{"formula": "reaction PF* → F* + P* on Mo/N-terminated β-Mo2N(001)", "xc": "rev-vdW-DF2", "remark": "the saddle is mainly another motion than the bond's breaking", "F-P bond length in the transition state (breaking bond) [Å]": 1.75, "imaginary frequency of the transition state (magnitude, rigid slab) [cm-1]": 128, "net charge on the adsorbate at the saddle point (Bader partitioning) [e]": -0.80, "ΔE_ZPE‡ for the forward reaction [eV]": -0.02}